Calculated properties

ordered In0.25Ga0.75P0.375As0.625 [P1], neutral arsenic on the gallium site (As_Ga) (site 4 of 6), 32-atom supercell, elemental reference states
functional: DFT (PBEsol)
defect formation energy: 2.0 eV